Computed values

Formula & Case & Theory & Remark & Result \\
\hline
the aqueous cleavage of the Si-O bond of Si(OH)F2-OH by H3PO4 & 3 further explicit waters, etchant at 1 mol/L, associative path & PBE0-D3(BJ)/SMD//B3LYP-D4 & this method missed its lab check; the change with temperature is unreliable & log10 of the Eyring rate per bond in s⁻¹ (80 °C, 1 mol/L of etchant) 6.0; log10 of the Eyring rate per bond in s⁻¹ (160 °C, 1 mol/L of etchant) 5.3 \\
Si–Cl cleavage reaction of Si(OH)$_{3}$-Cl with HF$_{2}$⁻ in water & associative attack at 1 molar etchant, with 3 more water molecules included explicitly & PBE0-D3(BJ)/SMD//B3LYP-D4 & this method missed its lab check; the change with temperature is unreliable & log10 of the Eyring rate per bond in s⁻¹ (80 °C, 1 mol/L of etchant) 6.2 \\
HCl-mediated Hf–O bond scission in the HfO$_{2}$ model cluster Hf(OH)$_{2}$F-OHf(OH)$_{3}$ in water & extra explicit H2O: 3, etchant: 1 mol/L, preassociated, pathway: metal binds incoming ligand first & r2SCAN-D4/SMD//B3LYP-D4 & this method missed its lab check; the change with temperature is unreliable; the metal has fewer neighbors than in many solids, so may react far more easily than its film; the metal may hold too few waters; ωB97M-V's barriers on metals are below measured ones; forms with a further bridge, which can be much lower, were left out & log10 of the Eyring rate per bond in s⁻¹ (80 °C, 1 mol/L of preassociated etchant) 5.3 \\
the aqueous cleavage of the Ge-H bond of GeH(SiH3)(OH)-H (a cluster model of SiGe) by F⁻ & 3 further explicit waters, etchant at 1 mol/L, associative path & LC-ωPBE-D3(BJ)/SMD//B3LYP-D4 & this method missed its lab check; the change with temperature is unreliable; rough, as its top isn't a saddle; ωB97M-V's barriers for Ge and SiGe are far above those from measured etch rates & log10 of the Eyring rate per bond in s⁻¹ (80 °C, 1 mol/L of etchant) -12.3 \\
aqueous cleavage of the Si-O bond of Si(OH)2-O in the ring Si(OH)2O(Si(OH)2O) (a cluster model of strained SiO2) by OH⁻ & associative attack at 1 molar etchant, with 3 more water molecules included explicitly & ωB97M-V/C-PCM//B3LYP-D4 & this method missed its lab check; the change with temperature is unreliable & log10 of the Eyring rate per bond in s⁻¹ (80 °C, 1 mol/L of etchant) 6.7 \\
Y–O bond cleavage in Y(OH)F(H$_{2}$O)-OY(OH)$_{2}$(H$_{2}$O) (a cluster model of Y$_{2}$O$_{3}$) by HF$_{2}$⁻ in aqueous solution & 3 additional explicit H₂O, etchant at 1 mol L⁻¹, path starting with binding of the new group at the metal center & PBE0-D3(BJ)/SMD//B3LYP-D4 & this method missed its lab check; the change with temperature is unreliable; rough, as its top isn't a saddle; the metal has fewer neighbors than in many solids, so may react far more easily than its film; the metal may hold too few waters; ωB97M-V's barriers on metals are below measured ones; forms with a further bridge, which can be much lower, were left out & log10 of the Eyring rate per bond in s⁻¹ (80 °C, 1 mol/L of etchant) 7.9 \\
aqueous cleavage of the Ga-O bond of Ga(OH)2(H2O)-OZn(OH)(H2O)2 (a cluster model of an oxide of In, Ga, Zn or Sn, such as IGZO or ITO) by acid hydrolysis with H3O⁺ & 3 additional explicit water molecules, 1 M etchant, hydrolysis & LC-ωPBE-D3(BJ)/SMD//B3LYP-D4 & this method missed its lab check; the change with temperature is unreliable; the metal has fewer neighbors than in many solids, so may react far more easily than its film; the metal may hold too few waters; ωB97M-V's barriers on metals are below measured ones; forms with a further bridge, which can be much lower, were left out & log10 of the Eyring rate per bond in s⁻¹ (80 °C, 1 mol/L of etchant) 3.2; log10 of the Eyring rate per bond in s⁻¹ (160 °C, 1 mol/L of etchant) 4.8 \\
Si–O bond cleavage in Si(OH)$_{3}$-OSi(OH)$_{3}$ (a cluster model of SiO$_{2}$) by HF$_{2}$⁻ in aqueous solution & no further explicit waters, etchant at 1 mol/L, associative path & DLPNO-CCSD(T)/CBS//B3LYP-D4 plus ωB97M-V/SMD solvation & this method missed its lab check; the change with temperature is unreliable; with so few waters the separated reactants lie too high, so the etchant seems too reactive & log10 of the Eyring rate per bond in s⁻¹ (80 °C, 1 mol/L of etchant) 6.8 \\
combined attack of HF and H$_{3}$O⁺ on a SiF$_{3}$-OSi(OSiH$_{3}$)$_{3}$ cluster representing SiO$_{2}$ with Si–O bond rupture in aqueous medium & with 3 extra water molecules treated explicitly, 1 mol L⁻¹ preassembled etchant, via an associative pathway & ωB97M-V/C-PCM//B3LYP-D4 & this method missed its lab check; the change with temperature is unreliable & log10 of the Eyring rate per bond in s⁻¹ (80 °C, 1 mol/L of preassociated etchant) 1.2 \\
the aqueous cleavage of the B-O bond of B(OH)2-OSi(OH)3 (a cluster model of borosilicate glass) by OH⁻ & 3 further explicit waters, etchant at 1 mol/L, associative path & ωB97M-V/C-PCM//B3LYP-D4 & this method missed its lab check; the change with temperature is unreliable & log10 of the Eyring rate per bond in s⁻¹ (80 °C, 1 mol/L of etchant) 5.8 \\
H$_{3}$O⁺-assisted hydrolytic B–F bond scission in aqueous [B(OH)$_{2}$F–F]⁻ & with 3 extra water molecules treated explicitly, 1 mol L⁻¹ etchant, via a dissociative pathway & r2SCAN-D4/SMD//B3LYP-D4 & this method missed its lab check; the change with temperature is unreliable & log10 of the Eyring rate per bond in s⁻¹ (80 °C, 1 mol/L of etchant) 5.5; log10 of the Eyring rate per bond in s⁻¹ (160 °C, 1 mol/L of etchant) 5.1 \\
the aqueous cleavage of the Si-H bond of Si(SiH3)(CH3)(OH)-H (a cluster model of silicon with carbon) by OH⁻ & 3 further explicit waters, etchant at 1 mol/L, associative path & ωB97M-V/C-PCM//B3LYP-D4 & this method missed its lab check; the change with temperature is unreliable & log10 of the Eyring rate per bond in s⁻¹ (80 °C, 1 mol/L of etchant) 4.9 \\
H$_{3}$PO$_{4}$-promoted aqueous-phase hydrolysis of the Si-O linkage in the Si(OH)F$_{2}$-OSi(OH)$_{3}$ cluster representing SiO$_{2}$ & associative attack at 1 molar etchant, with 3 more water molecules included explicitly & ωB97M-V/C-PCM//B3LYP-D4 & this method missed its lab check; the change with temperature is unreliable & log10 of the Eyring rate per bond in s⁻¹ (80 °C, 1 mol/L of etchant) 1.0; log10 of the Eyring rate per bond in s⁻¹ (160 °C, 1 mol/L of etchant) 0.9 \\
aqueous cleavage of the Si-C bond of SiF-CH2 at a corner of the cage Si4(CH2)6, whose other corners bear H (a cluster model of SiC) by water & associative mechanism, in pure water, 3 extra water molecules treated explicitly & r2SCAN-D4/SMD//B3LYP-D4 & this method missed its lab check; the change with temperature is unreliable & log10 of the Eyring rate per bond in s⁻¹ (80 °C, in pure water) -14.6; log10 of the Eyring rate per bond in s⁻¹ (160 °C, in pure water) -10.8 \\
HF-mediated Si–O bond scission in the SiO$_{2}$ model cluster Si(OSiH$_{3}$)F$_{2}$-OSiH$_{3}$ in water & 1 further explicit water, etchant at 1 mol/L, associative path & DLPNO-CCSD(T)/CBS//B3LYP-D4 plus ωB97M-V/SMD solvation & this method missed its lab check; the change with temperature is unreliable & log10 of the Eyring rate per bond in s⁻¹ (80 °C, 1 mol/L of etchant) 2.8 \\
Si–H cleavage reaction of SiH$_{3}$-H with OH⁻ in water & associative attack at 1 molar etchant, with 3 more water molecules included explicitly & DLPNO-CCSD(T)/CBS//B3LYP-D4 plus ωB97M-V/SMD solvation & this method missed its lab check; the change with temperature is unreliable & log10 of the Eyring rate per bond in s⁻¹ (80 °C, 1 mol/L of etchant) 0.7 \\
SiH$_{3}$-SiH$_{3}$/OH⁻ etch reaction (silicon cluster model, Si-Si bond breaking, aqueous) & associative attack at 1 molar etchant, with 3 more water molecules included explicitly & ωB97M-V/C-PCM//B3LYP-D4 & this method missed its lab check; the change with temperature is unreliable & log10 of the Eyring rate per bond in s⁻¹ (80 °C, 1 mol/L of etchant) 5.0 \\
HF-mediated Y–O bond scission in the Y$_{2}$O$_{3}$ model cluster YF$_{2}$(H$_{2}$O)-OY(OH)$_{2}$(H$_{2}$O) in water & 3 additional explicit H₂O, etchant at 1 mol L⁻¹, path starting with binding of the new group at the metal center & r2SCAN-D4/SMD//B3LYP-D4 & this method missed its lab check; the change with temperature is unreliable; the metal has fewer neighbors than in many solids, so may react far more easily than its film; the metal may hold too few waters; ωB97M-V's barriers on metals are below measured ones; forms with a further bridge, which can be much lower, were left out & log10 of the Eyring rate per bond in s⁻¹ (80 °C, 1 mol/L of etchant) 6.9 \\
H$_{3}$PO$_{4}$ attack on SiH$_{3}$-OH in water with cleavage of the Si-O bond & associative attack at 1 molar etchant, with 3 more water molecules included explicitly & ωB97M-V/C-PCM//B3LYP-D4 & this method missed its lab check; the change with temperature is unreliable & log10 of the Eyring rate per bond in s⁻¹ (80 °C, 1 mol/L of etchant) 1.9; log10 of the Eyring rate per bond in s⁻¹ (160 °C, 1 mol/L of etchant) 2.3 \\
aqueous cleavage of the Ga-O bond of Ga(OH)2(H2O)-OSn(OH)3 (a cluster model of an oxide of In, Ga, Zn or Sn, such as IGZO or ITO) by oxalic acid & 3 additional explicit H₂O, etchant at 1 mol L⁻¹, path starting with binding of the new group at the metal center & PBE0-D3(BJ)/SMD//B3LYP-D4 & this method missed its lab check; the change with temperature is unreliable; the metal has fewer neighbors than in many solids, so may react far more easily than its film; the metal may hold too few waters; ωB97M-V's barriers on metals are below measured ones; forms with a further bridge, which can be much lower, were left out & log10 of the Eyring rate per bond in s⁻¹ (80 °C, 1 mol/L of etchant) 4.5 \\
scission of the In-N bond in [In(OH)$_{3}$-NH$_{2}$]⁻ (a model cluster for InN in alkaline media) by OH⁻ in aqueous solution & 3 additional explicit water molecules, 1 M etchant, hydrolysis & ωB97M-V/C-PCM//B3LYP-D4 & this method missed its lab check; the change with temperature is unreliable; continuum solvation is poor at so high a charge; the metal has fewer neighbors than in many solids, so may react far more easily than its film; the metal may hold too few waters; ωB97M-V's barriers on metals are below measured ones & log10 of the Eyring rate per bond in s⁻¹ (80 °C, 1 mol/L of etchant) 10.3 \\
H$_{3}$PO$_{4}$-mediated Si–O bond scission in the SiO$_{2}$ model cluster Si(OH)$_{3}$-OSiF$_{3}$ in water & associative attack at 1 molar etchant, with 3 more water molecules included explicitly & r2SCAN-D4/SMD//B3LYP-D4 & this method missed its lab check; the change with temperature is unreliable & log10 of the Eyring rate per bond in s⁻¹ (80 °C, 1 mol/L of etchant) 2.1; log10 of the Eyring rate per bond in s⁻¹ (160 °C, 1 mol/L of etchant) 1.9 \\
HCl-mediated Ga–Sb bond scission in the GaSb model cluster GaCl$_{2}$(H$_{2}$O)-SbH$_{2}$ in water & extra explicit H2O: 3, etchant: 1 mol/L, preassociated, pathway: metal binds incoming ligand first & PBE0-D3(BJ)/SMD//B3LYP-D4 & this method missed its lab check; the change with temperature is unreliable; the metal has fewer neighbors than in many solids, so may react far more easily than its film; the metal may hold too few waters; ωB97M-V's barriers on metals are below measured ones & log10 of the Eyring rate per bond in s⁻¹ (80 °C, 1 mol/L of preassociated etchant) 2.6 \\
the aqueous cleavage of the Si-C bond of SiF3-CH3 (a cluster model of a low-k organosilicate) by acid hydrolysis with H3O⁺ & no further explicit waters, etchant at 1 mol/L, direct path with no adduct & DLPNO-CCSD(T)/CBS//B3LYP-D4 plus ωB97M-V/SMD solvation & this method missed its lab check; the change with temperature is unreliable; with so few waters the separated reactants lie too high, so the etchant seems too reactive & log10 of the Eyring rate per bond in s⁻¹ (80 °C, 1 mol/L of etchant) -17.7; log10 of the Eyring rate per bond in s⁻¹ (160 °C, 1 mol/L of etchant) -13.1 \\